compound; space group; case; functional; wire-grid polarizer extinction ratio at 365 nm [dB]; pass-axis transmittance of the wire grid at 365 nm [%]
Ho4PS3; I4/mmm, tetragonal; -; Meep, on r²SCAN; 7.2; 76
ScHf2Sb; Cmcm, orthorhombic; -; Meep, on r²SCAN; 30.9; 65
Ta3O8; Pmma; -; Meep, on r²SCAN; 0.5; 96
B2 MnZn; Pm-3m; -; Meep, on r²SCAN; 43.1; 62
Sn2Te5; R-3m; -; Meep, on r²SCAN; 20.5; 69
ZnNi9O10; P-1, triclinic; -; Meep, on r²SCAN+U with the gap of HSE06; 0.1; 96
La2FeRhSi2; P-4m2; -; Meep, on r²SCAN; 23.7; 65
TiNb3O6; R-3, rhombohedral; -; Meep, on r²SCAN with the gap of HSE06; 20.1; 70
V2Si2O7; P-1, triclinic; -; Meep, on r²SCAN+U with the gap of HSE06; 0.6; 94
Ca3Au2Bi; Pnma, orthorhombic; -; Meep, on r²SCAN+rVV10; 20.9; 64
HgBi2; P-3m1; gap: HSE06, wavelength: 365, period: 100, width: 30, height: 150; Meep, on PBEsol; 21.4; 82
FePtO4; I4_1md, tetragonal; -; Meep, on r²SCAN+U; 15.2; 73